Calculated properties

When the (010) surface of Au2Sn2Sb (Cmc21) (12.6 Å film) is calculated with r2SCAN, the E$_{vac}$ − E$_{F}$ is 4.4 eV.
We ran PBEsol on the (100) surface of MoCoNi2 (I4/mmm) (3.5 Å film) and found that its electronic DOS in a window of about ±0.2 eV centered on the Fermi energy is 1.483 states/eV per atom.
We ran BLYP on a neutral missing Pb atom in Y$_{5}$NiPb$_{3}$ (P6$_{3}$/mcm) (36-site supercell, all Δμ = 0 relative to the elemental phases) (remark: doubtful: it includes the strain energy of another functional's geometry) and found that its energy of formation is 2.3 eV.
We ran r2SCAN on a neutral missing Ru atom in TaRuCoGa (F$\bar{4}$3m) (32-site supercell, all Δμ = 0 relative to the elemental phases) and found that its energy of formation is 1.9 eV.
We ran r2SCAN on a (110)-oriented Cs$_{2}$RbFeF$_{6}$ surface (Fm$\bar{3}$m) (film 9.7 angstroms in thickness) and found that its largest local spin magnetic moment μ$_{spin}$ is 4.173 μB.
When an Ir dopant on a Ru site (site 2 of 3) in Ca$_{2}$Ru$_{3}$O$_{8}$ (P1) (1 in every 6 substituted) is calculated with r2SCAN, the total spin moment per cell is 5 μB and the largest local spin magnetic moment μ$_{spin}$ is 1.296 μB.
We ran r2SCAN on the (110) surface of MnFeAl2 (Cmcm) (4.1 Å film) and found that its electronic DOS in a window of about ±0.2 eV centered on the Fermi energy is 0.575 states/eV per atom, its near-E$_{F}$ spin polarization is -26.51 % and its largest local spin magnetic moment μ$_{spin}$ is 3.436 μB.
When a vanadium dopant on a Te site in Sc$_{2}$MnTeO$_{8}$ (Cmmm) (1 in every 4 substituted) is calculated with r2SCAN+rVV10, the largest local spin magnetic moment μ$_{spin}$ is 2.585 μB.
We ran PBEsol on CuInSnTeSe$_{3}$ (P1) and found that its mixing energy relative to CuInSnTe$_{4}$ and CuInSnSe$_{4}$ in the I$\bar{4}$ structure is 5.690 meV/atom.
When a Ti dopant on a Sc site in Sc$_{2}$Mn$_{2}$CSi$_{2}$ (I4/mmm) (1 in every 10 substituted) is calculated with r2SCAN, the substitution energy E$_{sub}$ is 0.2 eV.
When Sn2SSe3 (P2/m) is calculated with PET-OMAD-S+D3(BJ) (machine-learned potential) (remark: doubtful: it relaxed to a cell whose proportions differ from the given one's by over 8%), the E$_{form}$ is -0.4 eV/atom.
When a Cd dopant on a Zn site in Zn$_{3}$Ga$_{5}$ (R$\bar{3}$m) (1 in every 12 substituted) is calculated with r2SCAN, the substitution energy E$_{sub}$ is 0.2 eV.
When BaAgF$_{6}$ (C2/m) is calculated with r2SCAN, the cell parameter a is 6.611 angstrom, the unit-cell parameter b is 7.629 angstrom, the c-axis lattice parameter is 4.825 angstrom, the D$_{calc}$ is 5.035 g cm⁻³, the ⟨d$_{NN}$⟩ is 2.073 angstrom and the avg. distance from Ag to its 6 NNs is 1.991 angstrom.
When a Ga dopant on a Mg site (site 2 of 2) in Mg$_{2}$ZnWO$_{6}$ (R3) (1 in every 8 substituted) is calculated with r2SCAN, the substitution energy E$_{sub}$ is 3.5 eV.
When a Mn dopant on an Ir site (4-fold site) in Ca$_{2}$Ir$_{3}$PtSi$_{4}$ (C222) (1 in every 9 substituted) is calculated with MACE-MPA-0 (machine-learned potential), the substitution energy E$_{sub}$ is 1.1 eV.
When a nanosheet of GaTaOCl₄ (#5) (3-layer slab) is calculated with HISS+SOC, the theoretical E$_{g}$^dir is 3.367 eV and the directional harmonic mean hole mass ⟨1/m$_{h}$*⟩⁻¹ is 0.698 m_0.
When Mg$_{3}$ZnSe$_{3}$Te (Pmm2) is calculated with B1WC, the theoretical energy gap is 2.5 eV.
When Ba2AgAuPb12 (I4/mmm) is calculated with PBEsol, the V/N is 32 Å^3/atom.
When a neutral S vacancy (site 3 of 4) in Zn8S4Se3Te (P3m1) (48-atom cell, from the pure elements) is calculated with HSE06, the energy of formation is 4.0 eV.
When As substituting for S (site 4 of 4) in TaWS4 (R3m) (1 in 16) is calculated with rev-vdW-DF2 (remark: doubtful: it includes the strain energy of another functional's geometry), the substitution energy E$_{sub}$ is 2.6 eV.
When Ru$_{3}$Ag$_{2}$Cu$_{2}$ (P$\bar{1}$) is calculated with PBEsol, the electronic DOS in a window of about ±0.4 eV centered on the Fermi energy is 0.899 states/eV per atom.
When Zn substituting for Sb (site 3 of 3) in ScGeSb3Te7 (P3m1) (1 in 9) is calculated with r2SCAN+rVV10 (remark: doubtful: the moment doesn't fit the electron count, so bands are partly filled on this k-mesh), the total spin moment per cell is 0.556 μB and the largest local spin magnetic moment μ$_{spin}$ is 0.100 μB.
When Au substituting for Ag in RhAgF6 (R-3) (1 in 4) is calculated with r2SCAN, the largest local spin magnetic moment μ$_{spin}$ is 0.870 μB.
When a neutral missing Nb atom (site 4 of 5) in TaNb$_{14}$Rh (P4/mmm) (32-atom supercell) is calculated with HSE06, the electronic DOS in a window of about ±0.4 eV centered on the Fermi energy is 0.844 states/eV per atom.
When MgAlInSnO$_{6}$ (R3) is calculated with PBEsol, the Debye temperature derived from elastic moduli is 571.6 K.
We ran HSE06 on Ta10Ga6C (P-31m) and found that its electronic DOS in a window of about ±0.4 eV centered on the Fermi energy is 0.372 states/eV per atom.
When a neutral missing Br atom in Cs$_{2}$InCrBr$_{6}$ (Fm$\bar{3}$m) (30-site supercell, all Δμ = 0 relative to the elemental phases) is calculated with LDA (remark: not the ground state; doubtful: it includes the strain energy of another functional's geometry), the energy of formation is 2.3 eV.
We ran HSE06 on V5BGe3 (P63/mcm) and found that its electronic DOS in a window of about ±0.4 eV centered on the Fermi energy is 0.468 states/eV per atom.
We ran HSEsol on the (101) surface of V5Si3 (I4/mcm) (10.4 Å film) and found that its E$_{vac}$ − E$_{F}$ is 4.3 eV.
When a neutral missing La atom in CaLaPTe (R3m) (28-site supercell, all Δμ = 0 relative to the elemental phases) is calculated with PBEsol (remark: doubtful), the energy of formation is 7.2 eV.
When a neutral Ne interstitial in Hf3Ta2Ge3 (P63/mcm) (32-atom cell) is calculated with LDA, the electronic DOS in a window of about ±0.4 eV centered on the Fermi energy is 0.524 states/eV per atom.
When a (11$\bar{2}$0)-oriented Pd$_{2}$CuIn surface (P3m1) (film 4.4 angstroms in thickness) is calculated with r2SCAN, the ⟨d$_{NN}$⟩ is 2.566 angstrom, the film thickness measured between the outermost atomic centers is 3.739 angstrom and the min. internuclear distance is 2.374 angstrom.